## Ti<sub>5</sub>Se<sub>4</sub> in No. 87, (110) face, film thickness 20.3 Å
DFT-HSE06 results
WF: 3.6 eV

## IrAl<sub>3</sub> in No. 136, (100) face, film thickness 16.3 Å
DFT-HSE06 results
WF: 4.6 eV